{"compound": "monoclinic Zr₃GaBiN₂", "space_group": "P2₁/m, No. 11", "system": "(001)-oriented surface", "method": "r2SCAN meta-GGA", "vacuum work function [eV]": 4.10}